Within DD-PBE0 on HSE06 geometries, the (Si_{Al} + H_{i}) complex in α-aluminium oxide (charge -1, spin 1/2, about C3 symmetry, nucleus: Al with 6 O at 1.88 to 1.96 Å, 3.1 Å from the atom with the most spin) is found to have an e²qQ/h of ²⁷Al of 2.15 MHz and a spin density integrated over the atom's Voronoi cell of 0.000 electrons. The (H_{i} + N_{i}) complex in AlN (aluminum nitride) (charge +1, spin 1/2, about C1 symmetry, nucleus: Al with 4 N at 1.83 to 1.90 Å, 2.66 Å from the atom with the most spin) was studied in HSE06 hybrid DFT, where its e²qQ/h of ²⁷Al equals 13.0 MHz, its nuclear quadrupole coupling asymmetry η equals 0.38, its spin density integrated over the atom's Voronoi cell equals 0.018 electrons, its PAW-sphere s spin population of the atom equals 0.005 electrons, its net p-electron spin within the atom's projector augmented-wave sphere equals 0.011 electrons and its d-orbital spin population in the atom's PAW sphere equals 0.006 electrons.